r²SCAN gives orthorhombic perovskite SrNbO3 a formation enthalpy of -3.10 eV/atom.

HSE06+D3 gives GeAsS3Cl (C2/m) a formation enthalpy of -0.40 eV/atom.